First-principles data

| formula | symmetry | method | remark | enthalpy of formation [eV/atom] |
|---|---|---|---|---|
| Cs2TaNbO6 | Imm2 | HSE06 | - | -2.48 |
| SrCuInS<sub>3</sub> | No. 63 | PBEsol | - | -1.02 |
| MgHg<sub>2</sub>Zn<sub>2</sub>Se<sub>5</sub> | No. 119 | vdW-DF-C09 | doubtful: it includes the strain energy of another functional's geometry | -0.55 |
| GeMoO<sub>4</sub> | No. 109 | SCAN | doubtful: it includes the strain energy of another functional's geometry | -1.93 |
| B<sub>5</sub>PAsSb<sub>3</sub> | No. 160 | SevenNet-0 (machine-learned potential) | - | 0.19 |
| ZnIn<sub>2</sub>O<sub>2</sub>Se<sub>2</sub> | No. 5 | r²SCAN | - | -1.05 |
| Mg<sub>3</sub>ZnSe<sub>4</sub> | No. 166 | PBEsol | - | -1.04 |
| BeAgAuGeS4 | I-4 | LDA | - | -0.41 |
| Ag<sub>3</sub>VS<sub>2</sub>Te<sub>2</sub> | No. 35 | PET-MAD-S 1.6 (machine-learned potential) | - | -0.36 |
| Ba<sub>2</sub>BiI | No. 166 | r²SCAN | - | -1.65 |
| MgHf<sub>2</sub>C | No. 194 | SCAN | - | -0.55 |
| In<sub>2</sub>Al<sub>3</sub>N<sub>4</sub>Sb | No. 8 | PBEsol | - | -0.48 |
| SrMgAg2Zn2 | P-3m1 | optB88-vdW | - | -0.29 |
| AgAlSe<sub>2</sub> | No. 115 | HSE06 | doubtful: it includes the strain energy of another functional's geometry | -0.74 |
| MgPb2S2Se | Immm | LAK | - | -0.94 |
| Pt4Pd3Al | I4/mmm | AM05 | - | -0.37 |